Calculated properties

crystal  system  theory  remark  segregation energy from the fifth atomic layer to the top atomic layer (a covered site) (negative if favourable) [eV]  segregation energy from the fifth atomic layer to the third atomic layer (negative if favourable) [eV]
H-terminated GaN(0001)-(2×2) with N adatoms  neutral Zn atom on Ga's site, 1.05 nm² cell  rev-vdW-DF2//r²SCAN+rVV10  r2SCAN+rVV10 missed its lab check; the polar slab has an unscreened field  0.30  -0.41